Computed values

Mn2Ga2Ge (C2/m), (310) facet by r2SCAN meta-GGA → surface energy 0.98 J/m^2
XA-type Fe2CoSi, (331) facet by DFT (PBEsol) → surface energy 2.80 J/m^2
Y17Ir6SbO36 (P1), (001) facet by r2SCAN meta-GGA → surface energy 1.15 J/m^2
Lu2WO6 (P2/c), (21-1) surface by r2SCAN meta-GGA → surface energy 1.07 J/m^2
Pb5Bi2S8 (P-3m1), (0001) facet by r²SCAN+rVV10 → surface energy 0.14 J/m^2
Hg2CdSe2S (Cmc21), (010) facet by r2SCAN meta-GGA → surface energy 0.23 J/m^2
Ti3V2Ge3 (P63/mcm), (10-12) facet by r2SCAN meta-GGA → surface energy 2.03 J/m^2
TiAs2 (Pnnm), (211) facet by r2SCAN meta-GGA → surface energy 0.96 J/m^2